Calculated properties

DFT-PBEsol gives Sc4S (R-3m) an elastic stiffness constant C33 of 131.6 GPa, an elastic stiffness constant C44 of 23.76 GPa, a polycrystalline Poisson's ratio ν (Hill average) of 0.296, a vL (polycrystal) of 5.719 km s⁻¹, a polycrystalline transverse sound velocity of 3.079 km s⁻¹ and a Debye temperature ΘD from the average sound velocity of 366.0 K.
DFT-r2SCAN gives neutral Si(Al) in YAlSi (P31m) (periodic cell with 54 atoms) an average displacement of first-nearest-neighbor atoms away from the defect site of 0.099 angstrom and a largest atomic shift in the host crystal of 0.158 angstrom.
DFT (LDA) predicts that MgZr3Ti2 (110) (P4/mmm) (4.3-Å-thick slab) has a vacuum work function of 3.22 eV.
HISS gives BaBePH (11-20) (P3m1) (9.9-Å-thick slab) a computed bandgap energy of 2.30 eV.
DFT-r2SCAN gives neutral Sn(Ga) (site 1 of 2) in ZnGa2SnN4 (I-4) (periodic cell with 40 atoms) a computed largest energy gap near the Fermi level of 0.990 eV and a computed electronic gap between occupied and empty levels of 0.000 eV.
r2SCAN+D3(BJ) gives a two-dimensional (2D) nanosheet of BaPbI (R-3m) (1-layer) (remark: doubtful) a vacuum work function of 4.63 eV.
vdW-DF-cx predicts that Au(Ir) in ZrIr2Cu (P4/mmm) (dopant: Au, 12.5%) has a mean density of states in a window of roughly ±0.4 eV centred on EF of 0.496 states/eV per atom.
PBEsol+SOC gives a (111) thin film of Y2Ni6B (thickness ≈ 9 Å, indices referred to the ordered cell) a mean density of states in a window of roughly ±0.2 eV centred on EF of 0.539 states/eV per atom.